Sn(NMe2)4 adsorbed on a free monolayer of MoS2, molecularly adsorbed at 0.72 per nm² by HSE06-D3//r2SCAN+rVV10 (remark: not checked against measurements) => adsorption energy (negative if bound) -1.06 eV